Relaxed structures from a DFT study of Au on Al's site in Ga7AlAs8 (F-43m)

They can include metastable forms and reference structures, such as a clean host or a free molecule. Learned potentials proposed many of the starting structures, and made any amorphous part.

A periodic cell (Al7As64AuGa56, charge -1, atomic moments summing to 0.6 μB), relaxed in r2SCAN:
128
Lattice="-11.3396 0 11.3396 0 11.3396 11.3396 -11.3396 11.3396 0" pbc="T T T"
Ga -11.34 11.339 0.002
As -1.418 1.418 1.419
As -4.251 4.258 1.411
As -7.084 7.088 1.41
As -9.925 9.921 1.422
Ga -5.667 2.839 2.83
Ga -14.174 11.338 2.836
As -4.252 1.421 4.254
As -7.086 4.255 4.252
As -1.41 4.258 4.252
As -9.924 7.087 4.253
As -4.251 7.085 4.252
As -12.753 9.93 4.255
As -7.085 9.922 4.252
As -9.928 12.751 4.252
Ga -8.506 2.837 5.67
Ga -2.829 2.839 5.668
Al -5.668 5.67 5.669
Ga -8.506 8.506 5.671
Al -11.338 11.341 5.668
As -7.086 1.418 7.088
As -9.925 4.256 7.088
As -4.251 4.256 7.086
As -12.767 7.089 7.088
As -7.086 7.085 7.086
As -1.409 7.088 7.086
As -15.597 9.913 7.089
As -9.924 9.927 7.088
As -4.25 9.921 7.087
As -12.749 12.761 7.085
As -7.08 12.769 7.082
As -9.895 15.606 7.083
Ga -8.509 0.002 8.51
Ga -5.669 2.837 8.508
Ga -8.507 5.673 8.509
Ga -11.342 8.503 8.502
Ga -5.67 8.505 8.507
Ga -14.178 11.341 8.496
Ga -8.496 11.346 8.498
Ga -11.324 14.19 8.491
Ga -14.168 17.011 8.506
As -9.924 1.422 9.926
As -12.749 4.253 9.931
As -7.087 4.256 9.928
As -15.597 7.092 9.897
As -9.925 7.09 9.928
As -4.251 7.087 9.926
As -18.432 9.944 9.941
As -12.757 9.927 9.921
As -7.086 9.927 9.925
As -1.42 9.921 9.927
As -15.59 12.757 9.923
As -9.916 12.764 9.917
As -4.25 12.751 9.93
As -12.748 15.594 9.919
As -7.08 15.607 9.896
As -9.938 18.432 9.94
Ga -14.171 2.834 11.337
Al -11.337 5.666 11.34
Ga -14.179 8.497 11.329
Ga -8.499 8.503 11.344
Al -17.009 11.34 11.338
Ga -11.336 11.346 11.338
Al -5.667 11.341 11.34
Ga -19.845 14.172 11.346
Ga -14.175 14.184 11.338
Ga -8.49 14.19 11.325
Al -11.338 17.014 11.34
Ga -14.172 19.844 11.349
Ga -17.007 17.01 11.353
As -15.588 9.922 12.75
As -18.426 12.739 12.741
As -9.917 15.594 12.749
As -12.744 18.425 12.746
As -9.929 4.253 12.752
As -12.75 7.089 12.752
As -7.086 7.088 12.769
As -9.919 9.926 12.758
As -4.253 9.929 12.755
As -12.756 12.761 12.757
As -7.084 12.762 12.751
As -15.588 15.59 12.765
Ga -14.168 5.672 14.17
Ga -17.006 8.505 14.169
Ga -11.327 8.497 14.181
Ga -19.846 11.341 14.172
Ga -14.175 11.337 14.177
Ga -8.494 11.341 14.179
Ga -22.674 14.173 14.173
Ga -17.031 14.165 14.166
Ga -11.337 14.184 14.176
Ga -19.83 16.984 14.186
Ga -14.174 17.034 14.176
Ga -8.504 17.012 14.169
Ga -16.989 19.833 14.193
Ga -11.347 19.844 14.174
As -9.897 7.092 15.599
As -12.748 9.922 15.591
As -7.087 9.913 15.599
As -15.586 12.762 15.588
As -9.921 12.758 15.591
As -18.42 15.562 15.556
As -12.762 15.59 15.589
As -15.569 18.424 15.574
Ga -14.168 8.505 17.007
Ga -17.004 11.348 17.006
Al -11.336 11.341 17.01
Ga -19.827 14.188 16.983
Ga -14.162 14.164 17.032
Ga -22.66 17.014 17.007
Au -17.034 17.011 17.038
Ga -11.352 17.01 17.009
Ga -14.189 19.834 16.991
Ga -17.008 22.673 17.009
Ga -19.845 19.856 17.059
As -9.94 9.944 18.433
As -12.738 12.739 18.428
As -15.551 15.561 18.42
As -18.449 18.469 18.449
Ga -14.17 11.341 19.847
Ga -16.98 14.189 19.827
Ga -11.343 14.173 19.846
Ga -14.183 16.985 19.831
Ga -19.839 17.068 19.84
Ga -17.058 19.855 19.845
Ga -22.674 19.85 19.851
Ga -17.004 17.015 22.66
Ga -19.849 19.85 22.676

A periodic cell (Al7As64AuGa56, charge -2), relaxed in r2SCAN:
128
Lattice="-11.3396 0 11.3396 0 11.3396 11.3396 -11.3396 11.3396 0" pbc="T T T"
Ga 0 0.002 0.001
As -1.418 1.419 1.418
As -4.251 4.252 1.409
As -7.089 7.09 1.408
As -9.922 9.923 1.419
Ga -5.666 2.833 2.833
Ga -8.507 5.675 2.832
Ga -2.833 5.666 2.833
Ga -5.674 8.508 2.833
As -4.252 1.409 4.253
As -7.089 4.253 4.253
As -1.408 4.251 4.252
As -9.931 7.09 4.251
As -4.254 7.088 4.254
As -12.743 9.938 4.257
As -7.09 9.933 4.25
As -9.937 12.744 4.259
Ga -8.508 2.832 5.675
Ga -2.832 2.833 5.667
Al -5.67 5.668 5.67
Ga -8.507 8.508 5.666
Ga -2.832 8.508 5.675
Al -11.339 11.339 5.666
As -7.087 1.408 7.089
As -9.932 4.252 7.089
As -4.252 4.252 7.089
As -12.779 7.084 7.085
As -7.086 7.087 7.086
As -1.407 7.09 7.09
As -15.594 9.899 7.085
As -9.922 9.923 7.088
As -4.25 9.933 7.091
As -12.755 12.756 7.088
As -7.083 12.78 7.084
As -9.899 15.594 7.086
Ga -8.507 5.666 8.508
Ga -2.832 5.675 8.508
Ga -11.349 8.492 8.492
Ga -5.665 8.507 8.507
Ga -14.186 11.33 8.493
Ga -8.491 11.35 8.492
Ga -17.014 14.172 8.509
Ga -11.33 14.187 8.493
As -9.922 1.419 9.923
As -12.743 4.259 9.937
As -7.088 4.252 9.932
As -15.595 7.084 9.9
As -9.923 7.088 9.924
As -4.251 7.089 9.932
As -18.422 9.937 9.935
As -12.759 9.919 9.92
As -7.088 9.923 9.923
As -1.418 9.923 9.923
As -4.259 12.743 9.938
As -15.591 12.756 9.924
As -9.92 12.759 9.921
As -12.756 15.592 9.924
As -7.085 15.595 9.9
As -9.936 18.423 9.936
Al -11.339 5.666 11.34
Ga -14.187 8.492 11.331
Ga -8.491 8.492 11.35
Al -17.014 11.338 11.339
Ga -11.339 11.338 11.341
Al -5.666 11.339 11.341
Ga -14.186 14.187 11.35
Ga -8.492 14.187 11.33
Al -11.338 17.014 11.339
Ga -19.851 14.168 11.351
Ga -17.008 17.009 11.362
Ga -14.167 19.852 11.351
As -9.935 4.259 12.744
As -4.256 9.938 12.744
As -18.42 12.744 12.742
As -12.741 18.422 12.742
As -12.756 7.088 12.757
As -7.083 7.084 12.78
As -15.591 9.923 12.757
As -9.919 9.919 12.761
As -12.759 12.759 12.76
As -7.087 12.756 12.757
As -15.593 15.595 12.781
As -9.923 15.592 12.757
Ga -11.33 8.492 14.188
Ga -14.187 11.35 14.188
Ga -8.491 11.33 14.188
Ga -19.851 11.353 14.167
Ga -22.668 14.169 14.167
Ga -17.061 14.189 14.189
Ga -11.349 14.187 14.187
Ga -19.83 16.958 14.189
Ga -14.186 17.063 14.187
Ga -16.957 19.832 14.187
Ga -11.35 19.852 14.168
Ga -14.168 22.671 14.168
As -9.9 7.083 15.596
As -12.757 9.923 15.592
As -7.084 9.899 15.595
As -15.595 12.781 15.596
As -9.923 12.756 15.592
As -18.439 15.581 15.581
As -12.78 15.595 15.595
As -15.578 18.443 15.579
Al -11.338 11.338 17.014
Ga -17.009 11.36 17.01
Ga -19.831 14.188 16.958
Ga -22.658 17.009 17.011
Au -17.004 17.009 17.008
Ga -11.36 17.01 17.009
Ga -14.186 19.832 16.957
Ga -17.008 22.657 17.01
Ga -14.187 14.188 17.062
Ga -19.83 19.83 17.062
As -9.934 9.936 18.423
As -12.741 12.743 18.42
As -15.579 15.58 18.441
As -18.438 18.439 18.438
Ga -16.957 14.188 19.831
Ga -14.188 16.958 19.831
Ga -19.83 17.063 19.831
Ga -17.061 19.83 19.831
Ga -14.166 11.353 19.852
Ga -11.35 14.168 19.852
Ga -22.668 19.853 19.852
Ga -19.851 22.67 19.852
Ga -14.167 14.169 22.668
Ga -17.01 17.009 22.658
Ga -19.851 19.853 22.669

A periodic cell (Al3As32AuGa28, charge +1, net moment 1 μB), relaxed in HSE06:
64
Lattice="0 11.3396 0 -11.3396 0 0 0 0 11.3396" pbc="T T T"
Ga -2.838 2.841 0.001
Al 0 5.685 0.002
Ga -8.495 8.498 0.001
Al -5.65 11.336 0.002
As -7.088 1.424 1.424
As -1.415 1.42 1.409
As -9.912 4.247 1.424
As -4.243 4.272 1.421
As -7.065 7.092 1.421
As -1.4 7.098 1.394
As -9.916 9.92 1.409
As -4.238 9.937 1.395
Ga -2.823 0.001 2.823
Ga -11.338 2.839 2.836
Ga -2.813 5.71 2.823
Ga -11.335 8.511 2.822
Ga -5.627 8.523 2.823
Ga -8.497 11.336 2.835
Ga -5.627 2.855 2.852
Ga -8.482 5.708 2.852
As -9.935 1.4 4.237
As -1.421 4.262 4.242
As -4.214 7.122 4.213
As -7.073 9.915 4.242
As -1.395 9.94 4.232
As -4.25 1.402 4.256
As -7.143 4.192 4.287
As -9.933 7.087 4.256
Ga -2.816 2.828 5.649
Au -5.638 5.698 5.632
Ga -8.506 8.52 5.649
Ga -2.81 8.524 5.631
Ga -8.54 2.797 5.697
Ga -11.338 5.66 5.672
Ga -5.676 11.337 5.673
Al -0.001 11.336 5.654
As -7.089 1.407 7.094
As -1.41 1.406 7.093
As -9.93 4.248 7.095
As -4.274 4.178 7.101
As -7.157 7.062 7.101
As -1.421 7.09 7.066
As -9.93 9.927 7.092
As -4.245 9.914 7.066
Ga -5.675 2.807 8.527
Ga 0 2.833 8.506
Ga -8.529 5.662 8.527
Ga -2.845 5.692 8.475
Ga -11.338 8.502 8.503
Ga -5.643 8.492 8.475
Ga -8.503 11.336 8.506
Ga -2.834 11.336 8.503
As -9.919 1.417 9.924
As -4.246 1.4 9.936
As -7.088 4.248 9.916
As -1.427 4.248 9.911
As -9.936 7.09 9.936
As -4.259 7.077 9.916
As -7.087 9.909 9.912
As -1.414 9.921 9.917
Ga -11.332 0.004 11.337
Ga -8.494 2.841 11.338
Ga -5.674 5.662 11.336
Ga -2.828 8.509 11.33

A periodic cell (Al3As32AuGa28, net moment 2 μB), relaxed in HSE06:
64
Lattice="0 11.3396 0 -11.3396 0 0 0 0 11.3396" pbc="T T T"
Ga -8.501 2.835 -0.001
Ga -5.671 5.665 0
As -7.088 1.411 1.412
As -1.413 1.42 1.414
As -9.924 4.248 1.412
As -4.245 4.258 1.42
As -7.077 7.091 1.421
As -1.4 7.094 1.398
As -9.916 9.923 1.414
As -4.241 9.936 1.398
Ga -8.501 0 2.837
Ga -2.825 -0.001 2.824
Ga -11.336 2.835 2.837
Ga -5.661 2.841 2.835
Ga -8.495 5.676 2.835
Ga -2.822 5.705 2.821
Ga -11.337 8.511 2.824
Ga -5.629 8.514 2.821
As -4.25 1.411 4.248
As -1.421 4.259 4.246
As -9.926 7.086 4.248
As -4.209 7.125 4.208
As -7.076 9.914 4.245
As -1.399 9.937 4.24
As -9.934 1.402 4.25
As -7.128 4.208 4.255
Au -5.637 5.698 5.636
Ga -2.822 8.514 5.628
Ga -8.517 2.818 5.667
Ga -2.838 2.842 5.66
Ga -11.338 5.665 5.669
Ga -8.494 8.498 5.659
Ga -5.67 11.338 5.668
Al 0 11.335 5.657
As -7.088 1.411 7.087
As -1.414 1.413 7.087
As -9.924 4.247 7.087
As -4.258 4.21 7.129
As -7.126 7.078 7.129
As -1.421 7.09 7.074
As -9.922 9.92 7.088
As -4.246 9.915 7.074
Ga -2.837 -0.001 8.501
Ga -11.338 2.833 8.501
Ga -5.669 2.818 8.517
Ga -8.518 5.667 8.517
Ga -2.836 5.678 8.495
Ga -11.337 8.499 8.501
Ga -5.659 8.501 8.495
Ga -8.503 11.338 8.501
As -9.922 1.414 9.924
As -4.251 1.403 9.932
As -7.088 4.248 9.923
As -1.414 4.247 9.921
As -9.933 7.085 9.932
As -4.251 7.085 9.927
As -7.09 9.922 9.922
As -1.414 9.922 9.915
Ga -11.337 -0.001 11.337
Ga -2.836 2.834 11.336
Al -0.001 5.68 11.338
Ga -8.503 8.5 11.336
Ga -2.825 8.511 11.336
Al -5.655 11.334 11.338

A periodic cell (Al3As32AuGa28, charge -1, net moment 1 μB), relaxed in HSE06:
64
Lattice="0 11.3396 0 -11.3396 0 0 0 0 11.3396" pbc="T T T"
Al 0 5.677 0.002
Al -5.66 11.334 0.002
As -7.081 1.417 1.415
As -1.414 1.42 1.416
As -9.918 4.254 1.415
As -4.246 4.26 1.421
As -7.075 7.09 1.422
As -1.404 7.09 1.395
As -9.916 9.923 1.415
As -4.246 9.931 1.396
Ga -8.498 0.003 2.838
Ga -11.333 2.838 2.838
Ga -2.828 5.711 2.833
Ga -5.624 8.508 2.834
Ga -0.001 8.506 2.825
Ga -2.83 11.335 2.826
Ga -5.663 2.847 2.852
Ga -8.49 5.674 2.852
As -1.424 4.25 4.246
As -4.225 7.11 4.212
As -7.085 9.913 4.247
As -1.401 9.934 4.242
As -9.931 1.405 4.253
As -4.24 1.411 4.253
As -7.112 4.225 4.261
As -9.927 7.096 4.254
Ga -2.834 8.504 5.622
Ga -8.507 2.829 5.664
Ga -2.807 2.813 5.693
Au -5.635 5.7 5.683
Ga 0 5.664 5.666
Ga -8.522 8.527 5.693
Ga -5.671 11.337 5.666
Al 0 11.334 5.662
As -7.083 1.418 7.093
As -1.393 1.392 7.09
As -4.231 4.178 7.077
As -9.919 4.253 7.093
As -7.157 7.104 7.078
As -1.426 7.086 7.075
As -9.943 9.941 7.09
As -4.25 9.911 7.076
Ga -8.503 0 8.501
Ga -11.335 2.832 8.502
Ga -5.63 2.829 8.5
Ga -2.843 5.637 8.472
Ga -8.507 5.704 8.5
Ga -5.697 8.492 8.473
Ga 0 8.499 8.501
Ga -2.837 11.337 8.502
As -9.915 1.421 9.928
As -4.252 1.395 9.939
As -1.41 4.249 9.925
As -7.082 4.253 9.901
As -9.94 7.084 9.939
As -4.257 7.077 9.895
As -7.087 9.925 9.924
As -1.418 9.918 9.918
Ga -11.337 0 11.337
Ga -8.49 2.846 11.336
Ga -2.838 2.834 11.336
Ga -5.669 5.667 11.331
Ga -8.502 8.498 11.337
Ga -2.838 8.498 11.326

A periodic cell (Al3As32AuGa28, charge -2), relaxed in HSE06:
64
Lattice="0 11.3396 0 -11.3396 0 0 0 0 11.3396" pbc="T T T"
Ga -11.332 0.007 0.007
Al -5.659 0.005 0.012
Ga -2.833 2.844 0.008
Al -11.334 5.681 0.012
Ga -5.664 5.676 0.007
Ga -8.496 8.507 0.008
Ga -2.834 8.506 0.004
As -7.085 1.409 1.407
As -1.414 1.423 1.427
As -9.931 4.255 1.407
As -4.248 4.258 1.438
As -7.082 7.092 1.438
As -1.397 7.095 1.411
As -9.916 9.925 1.428
As -4.244 9.943 1.411
Ga -8.496 0.004 2.847
Ga -2.833 0.008 2.848
Ga -11.336 2.843 2.847
Ga -5.711 2.845 2.845
Ga -8.495 5.629 2.845
Ga -2.836 5.724 2.848
Ga -11.332 8.506 2.848
Ga -5.616 8.504 2.848
As -7.096 4.244 4.239
As -4.222 7.119 4.238
As -9.937 1.403 4.259
As -4.247 1.437 4.263
As -1.426 4.259 4.261
As -9.902 7.093 4.263
As -7.081 9.914 4.261
As -1.395 9.945 4.261
Ga -8.488 2.852 5.62
Ga -2.834 8.506 5.633
Al -11.335 0.005 5.678
Ga -5.665 0.007 5.675
Ga -2.831 2.845 5.726
Ga -11.333 5.675 5.675
Au -5.644 5.694 5.665
Ga -8.494 8.509 5.726
As -7.075 1.445 7.088
As -1.391 1.41 7.101
As -4.223 4.241 7.114
As -9.895 4.264 7.088
As -7.098 7.116 7.114
As -1.423 7.09 7.094
As -9.929 9.948 7.101
As -4.25 9.917 7.094
Ga -8.487 0.019 8.504
Ga -2.834 0.004 8.509
Ga -11.321 2.852 8.504
Ga -5.61 2.852 8.502
Ga -2.831 5.63 8.508
Ga -8.488 5.73 8.502
Ga -11.335 8.507 8.509
Ga -5.71 8.509 8.508
As -9.913 1.427 9.928
As -4.246 1.404 9.95
As -7.075 4.264 9.91
As -1.391 4.258 9.945
As -9.936 7.094 9.949
As -4.248 7.091 9.918
As -7.083 9.949 9.945
As -1.414 9.927 9.93
Ga -8.489 2.851 11.337

A periodic cell (Al3As32AuGa28, charge +2, net moment 2 μB), relaxed in HSE06 with forces of up to 0.19 eV/Å left:
64
Lattice="0 11.3396 0 -11.3396 0 0 0 0 11.3396" pbc="T T T"
Ga -2.845 2.845 0.011
Ga -5.67 5.666 0.006
Al -0.005 5.686 0.001
Ga -8.49 8.491 0.01
Al -5.649 11.331 0.001
As -7.089 1.421 1.404
As -1.415 1.42 1.404
As -9.914 4.247 1.404
As -4.257 4.267 1.434
As -7.068 7.079 1.433
As -1.425 7.093 1.405
As -9.915 9.92 1.404
As -4.242 9.91 1.405
Ga -8.495 0.007 2.823
Ga -11.328 2.841 2.822
Ga -11.338 8.512 2.813
Ga -2.824 11.337 2.813
Ga -5.637 2.839 2.852
Ga -8.497 5.7 2.851
Ga -2.822 5.683 2.85
Ga -5.653 8.514 2.85
As -9.947 1.389 4.233
As -4.245 1.394 4.244
As -1.401 4.257 4.237
As -9.942 7.091 4.245
As -7.079 9.934 4.238
As -1.407 9.929 4.227
As -7.184 4.154 4.271
As -4.191 7.145 4.289
Ga -2.784 2.803 5.613
Au -5.688 5.649 5.607
Ga -8.532 8.552 5.614
Ga -5.67 0.007 5.674
Ga -8.564 2.773 5.715
Ga -11.329 5.666 5.674
Ga -2.777 8.561 5.712
Al -0.006 11.33 5.656
As -7.092 1.399 7.092
As -1.406 1.406 7.095
As -9.938 4.244 7.093
As -4.211 4.194 7.057
As -7.142 7.125 7.058
As -1.4 7.088 7.085
As -9.93 9.931 7.096
As -4.248 9.937 7.087
Ga -2.832 0.017 8.518
Ga -5.681 2.833 8.499
Ga -0.001 2.834 8.52
Ga -8.503 5.654 8.499
Ga -2.829 5.703 8.489
Ga -11.318 8.503 8.518
Ga -5.632 8.506 8.49
Ga -8.501 11.335 8.52
As -9.921 1.415 9.927
As -4.26 1.423 9.924
As -1.431 4.245 9.919
As -7.078 4.257 9.904
As -9.913 7.074 9.924
As -4.266 7.069 9.912
As -7.09 9.904 9.919
As -1.416 9.919 9.912
Ga -11.334 0.001 11.336
Ga -8.49 2.846 11.328
Ga -2.83 8.505 11.323

A periodic cell (Al3As32AuGa28, charge +2), relaxed in HSE06:
64
Lattice="0 11.3396 0 -11.3396 0 0 0 0 11.3396" pbc="T T T"
Ga -2.845 2.844 0
Al -0.004 5.699 0.003
Ga -8.492 8.491 0
Al -5.637 11.332 0.003
As -7.094 1.414 1.418
As -1.413 1.428 1.406
As -9.922 4.241 1.418
As -4.253 4.273 1.426
As -7.063 7.083 1.426
As -1.402 7.104 1.404
As -9.907 9.922 1.406
As -4.232 9.934 1.404
Ga -8.498 -0.001 2.834
Ga -2.818 0.002 2.813
Ga -11.337 2.837 2.834
Ga -5.635 2.847 2.84
Ga -8.489 5.701 2.84
Ga -2.815 5.706 2.818
Ga -11.333 8.518 2.813
Ga -5.63 8.52 2.818
As -9.936 1.4 4.245
As -4.255 1.399 4.249
As -1.416 4.274 4.245
As -9.937 7.08 4.249
As -4.212 7.123 4.234
As -7.062 9.92 4.245
As -1.402 9.934 4.225
As -7.15 4.186 4.308
Ga -2.835 2.846 5.617
Au -5.642 5.693 5.607
Ga -8.49 8.501 5.617
Ga -2.805 8.531 5.631
Al -0.008 11.328 5.633
Ga -5.677 0.006 5.678
Ga -8.548 2.787 5.703
Ga -11.33 5.659 5.679
As -7.098 1.4 7.103
As -1.423 1.417 7.088
As -9.935 4.237 7.103
As -4.284 4.209 7.127
As -7.127 7.052 7.127
As -1.414 7.094 7.067
As -9.919 9.913 7.088
As -4.242 9.922 7.067
Ga -2.837 0.006 8.502
Ga -5.695 2.811 8.523
Ga -0.012 2.832 8.508
Ga -8.525 5.641 8.523
Ga -2.837 5.718 8.484
Ga -11.33 8.498 8.502
Ga -5.618 8.499 8.484
Ga -8.504 11.323 8.508
As -9.925 1.41 9.919
As -4.251 1.412 9.928
As -7.094 4.241 9.931
As -1.428 4.249 9.92
As -9.924 7.084 9.928
As -4.247 7.089 9.939
As -7.087 9.908 9.92
As -1.409 9.927 9.91
Ga -11.333 0.003 11.333
Ga -8.505 2.831 11.338
Ga -5.675 5.66 11.331
Ga -2.814 8.522 11.338

A periodic cell (Al3As32AuGa28, charge +1, net moment 1 μB), relaxed in DD-RSH-CAM:
64
Lattice="0 11.3396 0 -11.3396 0 0 0 0 11.3396" pbc="T T T"
Ga -2.838 2.842 0.002
Al 0 5.685 0.002
Ga -8.494 8.497 0.001
Al -5.65 11.336 0.002
As -7.086 1.421 1.419
As -1.415 1.421 1.409
As -9.915 4.249 1.419
As -4.242 4.274 1.421
As -7.063 7.093 1.421
As -1.396 7.096 1.39
As -9.916 9.92 1.409
As -4.24 9.94 1.391
Ga -2.824 0.001 2.823
Ga 0.001 2.84 2.836
Ga -5.626 2.853 2.849
Ga -8.483 5.709 2.849
Ga -2.812 5.712 2.823
Ga -11.335 8.511 2.823
Ga -5.624 8.523 2.823
Ga -8.496 11.336 2.835
As -9.938 1.397 4.238
As -1.422 4.263 4.241
As -4.217 7.119 4.216
As -7.072 9.914 4.241
As -1.391 9.944 4.233
As -4.249 1.401 4.256
As -7.148 4.188 4.278
As -9.933 7.088 4.256
Ga -2.814 2.827 5.649
Au -5.646 5.689 5.637
Ga -8.508 8.522 5.65
Ga -2.81 8.524 5.627
Ga -8.54 2.797 5.697
Ga -11.338 5.66 5.672
Ga -5.676 11.337 5.673
Al 0 11.336 5.654
As -7.089 1.407 7.094
As -1.405 1.403 7.092
As -9.93 4.248 7.095
As -4.268 4.175 7.106
As -7.159 7.068 7.105
As -1.422 7.091 7.065
As -9.933 9.931 7.091
As -4.244 9.912 7.064
Ga -11.338 2.834 8.507
Ga -5.675 2.805 8.528
Ga -8.53 5.662 8.528
Ga -2.842 5.692 8.477
Ga -5.644 8.494 8.477
Ga 0.001 8.501 8.502
Ga -8.502 11.337 8.507
Ga -2.835 11.336 8.502
As -9.919 1.416 9.924
As -4.247 1.397 9.939
As -7.087 4.249 9.916
As -1.422 4.251 9.915
As -9.94 7.088 9.94
As -4.259 7.077 9.915
As -7.085 9.914 9.915
As -1.415 9.92 9.916
Ga -11.333 0.003 11.337
Ga -8.493 2.842 11.337
Ga -5.674 5.662 11.336
Ga -2.828 8.508 11.329

A periodic cell (Al3As32AuGa28, net moment 2 μB), relaxed in DD-RSH-CAM:
64
Lattice="0 11.3396 0 -11.3396 0 0 0 0 11.3396" pbc="T T T"
Ga -2.84 2.839 0
Al 0 5.675 0
Ga -8.497 8.496 0
Al -5.661 11.336 0
As -7.087 1.413 1.412
As -1.415 1.421 1.411
As -9.923 4.248 1.412
As -4.245 4.266 1.424
As -7.071 7.091 1.423
As -1.389 7.096 1.39
As -9.915 9.921 1.412
As -4.24 9.946 1.39
Ga -2.828 0.005 2.828
Ga -5.657 2.843 2.837
Ga -0.002 2.837 2.838
Ga -8.493 5.679 2.837
Ga -2.817 5.713 2.817
Ga -11.332 8.507 2.829
Ga -5.624 8.518 2.816
Ga -8.499 11.333 2.838
As -9.94 1.396 4.247
As -1.425 4.265 4.243
As -4.205 7.131 4.202
As -7.071 9.911 4.243
As -1.392 9.945 4.239
As -4.254 1.413 4.254
As -7.134 4.201 4.259
As -9.922 7.082 4.254
Au -5.635 5.7 5.633
Ga -2.818 8.516 5.622
Ga -8.527 2.809 5.67
Ga -2.838 2.844 5.657
Ga -0.002 5.665 5.672
Ga -8.492 8.498 5.657
Ga -5.672 11.334 5.672
Al 0 11.336 5.658
As -7.087 1.415 7.087
As -1.411 1.412 7.085
As -9.921 4.25 7.087
As -4.262 4.202 7.134
As -7.134 7.073 7.133
As -1.425 7.092 7.072
As -9.924 9.925 7.085
As -4.243 9.91 7.071
Ga -11.337 2.836 8.499
Ga -5.671 2.808 8.529
Ga -8.528 5.665 8.528
Ga -2.838 5.679 8.492
Ga -5.657 8.498 8.492
Ga 0 8.497 8.498
Ga -8.499 11.338 8.5
Ga -2.839 11.335 8.497
As -9.922 1.414 9.918
As -4.248 1.394 9.94
As -7.088 4.248 9.922
As -1.412 4.25 9.922
As -9.942 7.087 9.941
As -4.252 7.084 9.922
As -7.085 9.923 9.923
As -1.414 9.922 9.914
Ga -11.336 -0.001 11.335
Ga -8.502 2.834 11.335
Ga -5.671 5.665 11.338
Ga -2.828 8.508 11.333

A periodic cell (Al3As32AuGa28, charge -1, net moment 1 μB), relaxed in DD-RSH-CAM:
64
Lattice="0 11.3396 0 -11.3396 0 0 0 0 11.3396" pbc="T T T"
Ga -2.838 2.836 0.001
Al 0.001 5.67 0.004
Ga -8.501 8.498 0
Al -5.665 11.338 0.004
As -7.08 1.425 1.414
As -1.411 1.42 1.417
As -9.911 4.256 1.413
As -4.242 4.265 1.424
As -7.072 7.094 1.423
As -1.4 7.088 1.386
As -9.915 9.924 1.418
As -4.247 9.935 1.386
Ga -8.493 0.001 2.84
Ga -11.335 2.843 2.839
Ga -2.824 5.715 2.833
Ga -5.621 8.512 2.833
Ga 0 8.502 2.826
Ga -2.834 11.337 2.825
Ga -5.656 2.851 2.855
Ga -8.486 5.679 2.854
As -1.427 4.251 4.249
As -4.223 7.113 4.21
As -7.085 9.907 4.248
As -1.395 9.942 4.24
As -9.935 1.401 4.251
As -4.24 1.413 4.257
As -7.117 4.22 4.263
As -9.922 7.097 4.256
Ga -2.83 8.505 5.618
Ga -8.514 2.822 5.669
Ga -2.801 2.805 5.697
Au -5.635 5.699 5.689
Ga -0.003 5.667 5.664
Ga -8.531 8.535 5.697
Ga -5.671 11.332 5.664
Al 0 11.336 5.664
As -7.078 1.418 7.088
As -1.383 1.388 7.097
As -4.232 4.167 7.076
As -9.919 4.258 7.088
As -7.168 7.102 7.074
As -1.432 7.084 7.075
As -4.252 9.903 7.073
As -9.948 9.953 7.097
Ga -8.498 0.007 8.504
Ga -11.328 2.837 8.504
Ga -5.631 2.822 8.504
Ga -2.851 5.632 8.468
Ga -8.514 5.705 8.503
Ga -5.703 8.484 8.467
Ga -0.005 8.495 8.499
Ga -2.841 11.33 8.499
As -9.914 1.422 9.93
As -4.251 1.39 9.945
As -7.075 4.262 9.892
As -1.409 4.252 9.926
As -9.946 7.083 9.946
As -4.264 7.072 9.888
As -7.082 9.927 9.926
As -1.418 9.917 9.917
Ga -8.482 2.853 11.326
Ga -5.67 5.667 11.333
Ga -2.844 8.491 11.316
Ga -11.337 11.337 11.337

A periodic cell (Al3As32AuGa28, charge -2), relaxed in DD-RSH-CAM:
64
Lattice="0 11.3396 0 -11.3396 0 0 0 0 11.3396" pbc="T T T"
Ga -11.333 0.007 0.006
Al -5.661 0.002 0.014
Ga -2.837 2.847 0.009
Al -11.338 5.678 0.014
Ga -5.663 5.677 0.006
Ga -8.493 8.503 0.009
Ga -2.837 8.502 0.002
As -7.082 1.408 1.402
As -1.415 1.426 1.428
As -9.932 4.258 1.402
As -4.25 4.26 1.44
As -7.08 7.089 1.44
As -1.394 7.094 1.41
As -9.914 9.925 1.427
As -4.246 9.945 1.41
Ga -8.494 0.004 2.85
Ga -11.336 2.846 2.85
Ga -5.712 2.846 2.846
Ga -8.494 5.627 2.847
Ga -2.834 5.719 2.849
Ga -5.621 8.506 2.849
Ga -2.837 0.013 2.852
Ga -11.327 8.503 2.852
As -7.097 4.242 4.237
As -4.217 7.122 4.229
As -9.939 1.401 4.267
As -4.251 1.441 4.265
As -1.425 4.258 4.265
As -9.899 7.089 4.265
As -7.082 9.915 4.265
As -1.395 9.945 4.26
Ga -8.487 2.853 5.623
Ga -2.835 8.505 5.632
Al -11.338 0.002 5.675
Ga -5.662 0.005 5.678
Ga -2.831 2.844 5.727
Ga -11.335 5.678 5.678
Au -5.642 5.697 5.66
Ga -8.495 8.508 5.727
As -7.072 1.447 7.085
As -1.386 1.407 7.096
As -4.221 4.24 7.114
As -9.893 4.268 7.086
As -7.099 7.118 7.114
As -1.428 7.092 7.096
As -4.248 9.912 7.096
As -9.933 9.954 7.096
Ga -8.485 0.022 8.5
Ga -2.837 0.006 8.508
Ga -11.318 2.855 8.5
Ga -5.61 2.852 8.501
Ga -2.831 5.627 8.509
Ga -8.488 5.73 8.501
Ga -11.334 8.503 8.508
Ga -5.713 8.509 8.509
As -9.912 1.428 9.926
As -7.073 4.267 9.906
As -1.386 4.258 9.947
As -4.249 7.091 9.911
As -1.415 9.924 9.926
As -7.082 9.954 9.948
As -4.253 1.401 9.954
As -9.939 7.086 9.955
Ga -8.486 2.854 11.333
